Simulation summary

Q: What does DFT (r2SCAN) give for diffusion of the interstitial H along the Σ7 (321)[-111] symmetric tilt grain boundary in diamond-cubic Si (charge 0) (remark: not checked against measurements)?
A: The E$_{seg}$ vs. the same defect in bulk Si (negative = bound) is -1.01 eV.